Q: What does r2SCAN+rVV10 give for a homoepitaxial Ru adatom on Ru(0001) (remark: this method missed its lab check on metal adatoms; functionals disagree on its spin)?
A: The adsorption energy from the free atom (negative if bound) is -5.267 eV.

Task: estimate the RPBE result for a single Mo adatom on Zr-substituted Cu(100) (Zr in 1/4 of the top layer) (remark: the same calculation in r2SCAN+rVV10 missed its lab check on metal adatoms; the adatom is metastable, as it's lower once it enters or rearranges the surface; functionals disagree on its spin; the added element's arrangement is assumed).
Answer: adsorption energy from the free atom (negative if bound) -3.165 eV